Simulation summary

r2SCAN+U+rVV10 gives Cu4O4N in P-1 a theoretical band gap of 1.09 eV.

r2SCAN+rVV10 gives MgCs2Se2 in Ibam a volume of 36.6 Å³ per atom.